Simulation summary

ordered YHf₀.₅Zr₀.₅NO₂ (No. 5)
functional: MS1
hole mass (harmonic mean over directions): 1.059 m_e

CsGeSb (P3m1)
functional: DFT-r2SCAN
lowest optical phonon at the zone centre (negative if imaginary): 58.32 cm⁻¹

GaPtW₆ (No. 200)
functional: DFT-HSE06
volume: 15.4 Å³ per atom

InAu₂Pd (No. 123)
functional: DFT-PBEsol
bulk modulus: 156 GPa

Ti8Mo2NiPd (I4/mmm)
functional: r²SCAN+rVV10
formation energy: -0.18 eV per atom

AuO2F6 (P-1), at 1 GPa
functional: rVV10
lowest optical phonon at the zone centre (negative if imaginary): 98.67 cm⁻¹

ZnAuNd₂Si₂ (No. 187)
functional: HSE03
remark: doubtful: the cell isn't fully relaxed
volume: 23.1 Å³ per atom

Rb2PdAsP (P21/m)
functional: rMS-RPBEl
volume: 32.3 Å³ per atom

LaCuSi3 (Fmm2)
functional: DFT-r2SCAN
lattice constant c: 9.309 Å
density: 5.359 g/cm³
mean distance to the nearest neighbour: 2.569 Å
mean distance from Cu to its 5 nearest neighbours: 2.422 Å

Na2CsNbO4 (I-42m)
functional: DD-RSH-CAM
calculated smallest direct gap: 7.601 eV

HfO₂ (No. 29)
functional: HSE06+BSE
binding energy of the lowest direct exciton: 0.583 eV
energy of the lowest bright exciton: 5.675 eV
refractive index at 589 nm with excitons: 2.254
experiment: HfO2 (phase not stated): refractive index = 1.95 (infrared)

MoTa2W3 (P4/mmm)
functional: DFT-PBEsol
lowest optical phonon at the zone centre (negative if imaginary): 83.75 cm⁻¹
resistivity from phonons at 300 K (in the basal plane): 3.887 μΩ cm
resistivity from phonons at 300 K (along c): 4.716 μΩ cm
electron-phonon coupling constant λ: 0.191
electrons' mean free path at 300 K: 23.65 nm

NbO (No. 221)
functional: OFR2
density of states within about 0.2 eV of the Fermi level: 0.359 states/eV per atom

NiYP₂ (No. 119)
functional: optB88-vdW
volume: 16.9 Å³ per atom

ordered FrBr₀.₇₅I₀.₂₅ (No. 65)
functional: DFT-PBEsol
electron effective mass: 0.32 electron masses

Sn₃Hf₂S₁₀ (No. 164)
functional: r²SCAN+D3(BJ)
calculated smallest direct gap: 2.003 eV